Simulation summary

## Ca2SnO2S2 [C2/m], p-type conduction
HSE06+SOC results
Seebeck coefficient at 300 K (doping 1e+18 per cm³): 652 μV/K
Seebeck coefficient at 300 K (doping 1e+19 per cm³): 454 μV/K
Seebeck coefficient at 300 K (doping 1e+20 per cm³): 258 μV/K
Seebeck coefficient at 300 K (doping 1e+21 per cm³): 91 μV/K

## amorphous Hf2Si2O5N2, Se on O's site, mean over sites
HSE06 results
remark: this method missed its lab check in oxides; a learned potential made the glass; only 2 of 6 sites gave a value
vertical level above valence band (charge 0 to +1): 0.27 eV
vertical level below conduction band (charge 0 to +1): 3.98 eV

## CrCo14Ni [P4/mmm]
r2SCAN+SOC results
magnetic anisotropy constant: 0.36 MJ/m³
magnetic anisotropy energy: 0.025 meV per magnetic atom
magnetic anisotropy field: 0.60 T
magnetic hardness parameter: 0.45
bound on the energy product: 435 kJ/m³

## BaSr2Re2O9 [R-3m]
r²SCAN results
quadrupole coupling size (Sr): 4.36 MHz
highest NQR line (Sr): 0.726 MHz
field gradient Vzz (Re): -2.18 ×10²¹ V/m²
field gradient's asymmetry (Re): 0.45
quadrupole coupling size (Re): 102 MHz
highest NQR line (Re): 29.7 MHz